Computed values

ZrTe (P-6m2) by MGGAC => density of electronic states g(E) within roughly 0.2 eV on either side of the Fermi level 0.134 states/eV per atom
AuTa (P2_1/m), in the VAu lattice by PBEsol => mean carrier speed at the Fermi energy 5.315 10⁵ m/s
ordered Pb2CdSe2.5Te0.5 (P-3m1), biaxial ε_∥ = +1.5%, (0001) plane by WC => energy relative to the unstrained structure 2.940 meV/atom, direction-averaged in-plane stress σ_ip (positive for tension) 1.156 GPa
ordered PbSe0.5S1.5 (Pm) by r²SCAN (remark: doubtful: the cell and its end members may not have kept one structure) => energy relative to the composition-weighted average of PbSe2 and PbS2 in their Pnnm forms -4.679 meV/atom